First-principles data

- a free-standing (011) film of 8 cation layers cut from polar orthorhombic (Pca21) HfO2, polar axis c, with 1 HCl taken up on each face per 37 Å² cell: r2SCAN+rVV10 (remark: not checked against measurements; it may have no barrier to the lower form; only metastable) mean bond length of Cl bound to 1 cation (at the polarization's negative face) 2.37 Å, mean Bader charge of Cl bound to 1 cation (at the polarization's negative face) -0.64 e, mean cation–O bond length for 2-coordinate O on the negatively polarized surface 2.01 Å, mean Bader charge on O atoms coordinated to 2 cations on the negatively poled surface -1.26 e, mean cation–O bond length for 3-coordinate O on the negatively polarized surface 2.08 Å, mean Bader charge on O atoms coordinated to 3 cations on the negatively poled surface -1.29 e
- isolated slab with 8 metal-atom layers built from bulk P21/c ZrO2 in the (110) orientation, each surface carrying 1 added HCl per 39 Å²: r2SCAN+rVV10 (remark: not checked against measurements) average cation–Cl bond length for surface Cl coordinated to 1 cation 2.46 Å, mean Bader charge on surface chlorine atoms coordinated to 1 cation -0.69 e, mean surface M–(μ_3-O) bond distance 2.10 Å, ⟨q_Bader⟩ of surface O_3c -1.30 e, avg. M–OH bond length (surface OH, bound to 2 cations) 2.16 Å, mean net Bader charge of OH bridging 2 cations at the surface -0.69 e